Computed values

Compound  Space group  System  Theory  Remark  Result  lab value
PdAuCuSn2  P3m1, trigonal  -  PBEsol  -  ΔEf -0.23 eV atom⁻¹  -
KRbTl2O2  Cm, monoclinic  -0.8% (010) biaxial strain  r2SCAN+D3(BJ)  -  frequency of the lowest Γ-point optical mode (negative values denote imaginary frequencies) 53.32 1/cm; mean high-frequency relative permittivity 4.642; directionally averaged long-wavelength refractive index 2.155  -
TaNb2C2  R-3m, rhombohedral  -  MACE-MPA-0 (machine-learned potential)  -  bulk modulus 301 GPa  -
Mg3HgS4  P-43m, cubic  +2% (110) biaxial strain  PBEsol+D4  -  total energy per atom referenced to zero strain 5.122 meV/atom; mean in-plane stress (negative in compression) 1.819 GPa  -
CuMoF6  R-3, rhombohedral  -  r²SCAN  -  net magnetic moment μ 0.12 μB/atom  -
CaLu2O4  Fd-3m, cubic  -  AM05  doubtful  harmonic average of the effective mass of holes over crystal directions 1.689 mₑ  -
Cd5SeTe4  R-3m, rhombohedral  -  MVS  -  electronic density of states near the Fermi level (within about 0.2 eV) 0.148 states/eV per atom  -
trilithium antimonide  Immm, orthorhombic  -  HSE06@PBE  -  calculated VBM–CBM gap 1.20 eV  Li3Sb (hexagonal, P63/mmc): band gap 1.0 eV (n-type photocathode)
In6NP5  P3m1, trigonal  -  PBEsol  -  arithmetic mean of the Voigt and Reuss shear moduli 30.97 GPa; Young's modulus (Voigt–Reuss–Hill average) 81.12 GPa; second-order elastic constant C11 116.0 GPa; second-order elastic constant C12 50.07 GPa; second-order elastic constant C13 43.23 GPa; second-order elastic constant C33 135.5 GPa  -
Pb5Se4Te  R-3m  +2% biaxial strain in the (0001) plane  SevenNet-0 (machine-learned potential)  -  average volume per atom 31.6 A^3/atom  -
MoTi4C5  I4/m, tetragonal  -  PET-OMAD-S (machine-learned potential)  -  frequency of the lowest Γ-point optical mode (negative values denote imaginary frequencies) 210.5 1/cm  -
Ba3FeBi2O9  P-3m1  at 1.5 GPa  PBEsol  -  electronic density of states near the Fermi level (within about 0.4 eV) 0.208 states/eV per atom; spin polarization near the Fermi level -46.04 %; maximum site-projected spin moment 2.645 μ_B  -